DFT results

When Sn on Sb's site in Al4Sb3As in P-43m (an ordered alloy) is calculated with HSE06 hybrid DFT, the distance from the Sn atom to its nearest neighbour, Al (charge +1) is 2.66 Å, the displacement of the Sn atom from the lattice site (charge +1) is 0.11 Å, the distance from the Sn atom to its nearest neighbour, Al (charge 0) is 2.65 Å and the displacement of the Sn atom from the lattice site (charge 0) is 0.04 Å.